Simulation summary

1. MoReS4 (Pmma), sheet, 2 layers: DFT-r2SCAN electronic density of states near the Fermi level (within about 0.2 eV) 0.455 states/eV per atom
2. In₂SeS (C2/m), freestanding sheet, thickness 1 layer: DFT (LDA) (remark: doubtful: it includes the strain energy of another functional's geometry) E_f -0.40 eV per atom
3. TiZrSe₃Te (Pm), Zr_Ti× center, 24-atom supercell: PBE+D3(BJ) electronic density of states near the Fermi level (within about 0.4 eV) 0.324 states/eV per atom
4. ZnCd₃S₄ (P-43m), In_Zn center, 25% In doping: DFT (LDA) computed max. energy gap near E_F 0.994 eV, computed energy separation between the highest filled and lowest empty states 0.000 eV